First-principles data

At the r²SCAN level, Ag4SeF (space group P21/m, No. 11) shows a mean atomic volume of 19 Å³ per atom. At the r2SCAN+U level, CsPb2PuO6 (space group R3) shows a mean atomic volume of 20 Å³ per atom. According to r²SCAN, CeZr7O16 (cerium zirconium oxide) (space group P1, No. 1) has a mean atomic volume of 12 Å³ per atom. According to r2SCAN+rVV10, Cs3MoS3 (cesium molybdenum sulfide) (space group C2/m, No. 12) has a mean atomic volume of 35 Å³ per atom. At the r2SCAN+rVV10 level, K2PbCl2F2 (space group I4/mmm, No. 139) shows a mean atomic volume of 26 Å³ per atom. At the r2SCAN+rVV10 level, LaAgTe2 (space group P21/c) shows a mean atomic volume of 30 Å³ per atom. According to r²SCAN, ZrTi2Te (zirconium titanium telluride) (space group Cmcm, No. 63) has a mean atomic volume of 20 Å³ per atom. According to r²SCAN, intermetallic LaMgZn (space group Pmma, No. 51) has a mean atomic volume of 25 Å³ per atom. At the r²SCAN level, intermetallic FeNi2Zn (space group I4/mmm, No. 139) shows a mean atomic volume of 11 Å³ per atom. At the r2SCAN+rVV10 level, Ra(H2S)(SH)2 (space group Pmc21) shows a mean atomic volume of 20 Å³ per atom. According to r2SCAN+U, CeMn2UO8 (cerium manganese uranium oxide) (space group I-4, No. 82) has a mean atomic volume of 12 Å³ per atom. According to r²SCAN, intermetallic Ho5In3 (space group P63/mcm, No. 193) has a mean atomic volume of 28 Å³ per atom.